{"compound": "InGaZnO₄ in a low-density amorphous state at 5.24 g/cm³", "system": "O atom (neighbours Ga at 1.80 Å (which has 2 O), Ga at 1.86 Å (4 O), Zn at 2.04 Å (4 O); 3.03 Å from the defect) at an O vacancy holding one H (charge 0; as H on metal; the missing O was bonded to 2 Ga and 1 Zn; nearest metals Ga at 2.1 Å, Ga at 2.5 Å, Zn at 2.7 Å, Ga at 3.4 Å and In at 3.4 Å)", "method": "r²SCAN", "remark": "a learned potential made the glass; this form is never the stable one in HSE06", "s-orbital spin population in the atom's PAW sphere [electrons]": 0.006, "p-orbital spin population in the atom's PAW sphere [electrons]": 0.079}